Computed values

[r2SCAN+D4] Cd2Zn2S3Te (R3m), -1% biaxial strain in the (0001) plane: average volume per atom = 23.9 A^3/atom